| compound | system | functional | remark | metastable ε(4+/3+) − E<sub>v</sub> [eV] | metastable E<sub>c</sub> − ε(4+/3+) [eV] | metastable ε(3+/2+) − E<sub>v</sub> [eV] | metastable E<sub>c</sub> − ε(3+/2+) [eV] | metastable ε(2+/+) − E<sub>v</sub> [eV] | metastable E<sub>c</sub> − ε(2+/+) [eV] |
|---|---|---|---|---|---|---|---|---|---|
| m-hafnium oxide | complex formed by S replacing O and an interstitial H atom | HSE06 hybrid DFT | a level of S_O–H_i may be missing | 0.50 | 5.18 | 2.31 | 3.38 | 1.35 | 4.34 |